crystal	space group	case	functional	ionization potential (IP) [eV]
(0 1 0) SnPb$_3$S$_4$ surface	P2$_1$/m, no. 11	4.1 Å film	hybrid DFT (HSE06)	5.2
Sn2GeSiO8	Imm2	(100) surface, 9.7 Å film	MS-PBEl	7.2